a-MgO/AlGaAs<sub>2</sub> was studied in dielectric-dependent PBE0 (remark: a learned potential made the glass; this method failed its lab check), where its calculated insulator gap equals 5.660 eV. Within r2SCAN+rVV10 with HSE06 band edges, rhombohedral Bi<sub>4</sub>Se<sub>3</sub> (0001)/hexagonal ZnS (0001)A [4H polytype] (remark: this method failed a lab check: a barrier's change between two metals on one substrate) is found to have an electron barrier of 1.43 eV and a hole barrier of 2.01 eV. MAX-phase Zr<sub>2</sub>InN (0001)/tetragonal SrWO<sub>4</sub> (101) was studied in r2SCAN+rVV10 with HSE06 band edges (remark: this method failed a lab check: a barrier's change between two metals on one substrate), where its electron barrier equals 1.52 eV and its hole barrier equals 4.43 eV. orthorhombic Cu<sub>2</sub>GeTe<sub>3</sub> (010) covered by tetragonal Pd<sub>4</sub>Se (100) was studied in r2SCAN+rVV10, where its work of separation equals 1.79 J/m², its shortest distance across equals 2.51 Å and its contact potential equals 0.33 eV. Within r2SCAN with hybrid band edges, a-Si<sub>0.6</sub>Y<sub>0.4</sub>O<sub>1.8</sub>/3C-SiC (remark: a learned potential made the glass; this method failed its lab check) is found to have an electron barrier of 3.147 eV and a hole barrier of 2.241 eV. Within r2SCAN with hybrid band edges, amorphous Y0.8Si0.2O1.6 on GaN (remark: a learned potential made the glass; this method failed a lab check: barrier for electrons) is found to have an electron barrier of 2.175 eV. orthorhombic Ca<sub>2</sub>Si (100) covered by tetragonal ZrSiSe (001) was studied in r2SCAN+rVV10, where its shortest distance across equals 2.84 Å and its interface dipole equals 2.34 eV. the Pd<sub>5</sub>B<sub>2</sub>/GaAs (100) interface was studied in r2SCAN with HSE06 band edges (remark: this method failed its lab check), where its electron barrier equals 0.71 eV and its hole barrier equals 0.51 eV. Ti5Ge3 on ZnTe(110) was studied in r2SCAN with HSE06 band edges (remark: this method failed a lab check: a barrier's change between two contacts on one III–V crystal; this method failed a lab check: a barrier's change between two nitrides or other such compounds on Si or Ge), where its electron barrier equals 0.86 eV and its hole barrier equals 1.10 eV. cubic NbN (100) covered by monoclinic HfZrO<sub>4</sub> (001) was studied in r2SCAN+rVV10 (remark: this method missed its lab check), where its electronic permittivity of the film along the normal equals 4.79. Within DFT-HSE06, Al in place of Ga at the interface of Au(001) on GaAs(001) (1.56×10¹⁴ per cm²) (remark: an idealized interface; the same calculation in r2SCAN failed its lab check on Si and Ge) is found to have an electron barrier of 0.87 eV and a hole barrier of 0.48 eV. Within r2SCAN+rVV10 with HSE06 band edges, Ag(001) on LiTaO3(10−10) (lithium niobate structure) is found to have an electron barrier of 1.49 eV. Within r2SCAN+rVV10, Fm-3m Mg2Sn(110) on P-43m Cu3TaTe4(110) is found to have a work of separation of 0.73 J/m², a shortest distance across of 2.50 Å and an interface dipole of 0.23 eV. cubic CdTe (110) covered by monoclinic Ni<sub>3</sub>Sn<sub>4</sub> (001) was studied in r2SCAN+rVV10 (remark: this method failed a lab check: work of separation), where its work of separation equals 0.73 J/m². rhombohedral Al<sub>2</sub>O<sub>3</sub> (01-12) covered by rhombohedral Ga<sub>2</sub>O<sub>3</sub> (01-12), fit 2 was studied in r2SCAN+rVV10, where its work of separation equals 4.04 J/m², its shortest distance across equals 1.86 Å and its interface dipole equals 0.20 eV. the InAs<sub>1−x</sub>P<sub>x</sub> (x = 0.6875)–AlP<sub>1−x</sub>Sb<sub>x</sub> (x = 0.75) heterointerface, strained to GaSb (110) was studied in HSE06 + SOC, where its electron barrier from the first layer into the second equals 1.019 eV, its hole barrier from the first layer into the second equals -0.313 eV, its calculated first layer's gap equals 0.606 eV and its calculated second layer's gap equals 1.313 eV. Ca2In on AlGaN2(000-1) was studied in r2SCAN with HSE06 band edges (remark: this method failed its lab check), where its electron barrier equals 2.08 eV and its hole barrier equals 2.10 eV. Within r2SCAN+rVV10 with HSE06 band edges, a rhombohedral BaGeF<sub>6</sub> (11-20)/tetragonal AlInP<sub>2</sub> (100) [zincblende (110)] heterostructure is found to have a valence offset (film less substrate) of -5.23 eV and a conduction offset (film less substrate) of 1.14 eV. Within r2SCAN+rVV10, a vertical WS<sub>2</sub>/MoSeS heterostructure of monolayers is found to have a binding energy of 17.69 meV/Å², a spacing of 3.386 Å and an interface dipole of -0.031 eV. fcc Pt (100)/cubic ZnSe<sub>2</sub> (100) was studied in r2SCAN+rVV10 with HSE06 band edges (remark: this method failed a lab check: a barrier's change between two metals on one substrate), where its electron barrier equals 1.51 eV and its hole barrier equals 0.14 eV. Within r2SCAN+rVV10 with HSE06 band edges, I-42d CuAlSe2(101) on P42/mnm MnO2(110) is found to have a valence offset (film less substrate) of 0.68 eV and a conduction offset (film less substrate) of 1.22 eV. trigonal Ta<sub>2</sub>C (0001) covered by hexagonal TaB<sub>2</sub> (0001) was studied in r2SCAN+rVV10, where its work of separation equals 6.75 J/m², its shortest distance across equals 3.01 Å and its contact potential equals -0.15 eV. I4/mmm Ba2ZrO4(001) on P4mm BaTiO3(100) was studied in r2SCAN+rVV10 with HSE06 band edges, where its valence offset (film less substrate) equals -0.31 eV and its conduction offset (film less substrate) equals 1.01 eV. Pnma Sb2Se3(100) on Fd-3m MgAl2O4(110) was studied in r2SCAN+rVV10 with HSE06 band edges, where its valence offset (film less substrate) equals 2.24 eV and its conduction offset (film less substrate) equals -3.69 eV. Within r2SCAN+rVV10, enargite-type Cu<sub>3</sub>PSe<sub>4</sub> (110) covered by orthorhombic Nb<sub>2</sub>B<sub>3</sub> (010) (remark: this method failed a lab check: work of separation) is found to have a work of separation of 2.63 J/m². orthorhombic BiF<sub>3</sub> (101) covered by monoclinic Bi<sub>2</sub>Se<sub>3</sub>O<sub>10</sub> (100) was studied in r2SCAN+rVV10, where its work of separation equals 0.60 J/m², its shortest distance across equals 2.29 Å and its interface dipole equals -0.01 eV. Within dielectric-dependent PBE0, a-ZrO<sub>1.45</sub>N<sub>0.36</sub>/1L WSe<sub>2</sub> (remark: a learned potential made the glass; this method failed its lab check) is found to have a calculated insulator gap of 4.139 eV. a ferroelectric orthorhombic HfO<sub>2</sub> (100)/triclinic CaGe<sub>2</sub>O<sub>5</sub> (100) heterostructure was studied in r2SCAN+rVV10 with HSE06 band edges, where its valence offset (film less substrate) equals 0.14 eV and its conduction offset (film less substrate) equals 1.51 eV. the Ba<sub>0.5</sub>Pb<sub>0.5</sub>Hf<sub>0.5</sub>Ge<sub>0.5</sub>O<sub>3</sub>–BaSnO<sub>3</sub> heterointerface, strained to Ca<sub>0.5</sub>Pb<sub>0.5</sub>ZrO<sub>3</sub> (001) was studied in a dielectric-dependent hybrid + SOC (remark: this method failed a lab check: barrier for electrons), where its electron barrier from the first layer into the second equals -1.896 eV. Within r2SCAN+rVV10 with HSE06 band edges, cubic Sc<sub>3</sub>InN (111)/trigonal ZrS<sub>2</sub> (0001) (remark: this method failed a lab check: a barrier's change between two metals on one substrate) is found to have an electron barrier of 0.25 eV and a hole barrier of 1.42 eV. a film of Ru (0001) on Ta<sub>2</sub>O<sub>5</sub> (110) was studied in r2SCAN+rVV10, where its spacing equals 2.11 Å. a film of Pt (111) on LaAlO<sub>3</sub> (10−14) was studied in r2SCAN+rVV10 with HSE06 band edges, where its electron barrier equals 2.44 eV.